Calculated properties

| Compound | Space group | Functional | Remark | Excess enthalpy over a mechanical mixture of C2/m PtPd3Te8 and C2/m PtPd3Se8 [meV atom⁻¹] |
|---|---|---|---|---|
| PtPd3Te4Se4 | Cm | HSE06+D3(BJ) | doubtful: it includes the strain energy of another functional's geometry | -6.227 |
| PtPd3Te2Se6 | P1 | OFR2 | doubtful: it includes the strain energy of another functional's geometry | 3.097 |